Calculated properties

At the r2SCAN level, cubic ZnS [F4̄3m] ([100] tensile deformation with full transverse and shear relaxation) shows a distance between the Zn-S neighbours that the load stretches most (at 27.5% tensile strain) of 2.471 Å and a distance between the Zn-S neighbours that the load stretches most (at 30% tensile strain) of 2.490 Å.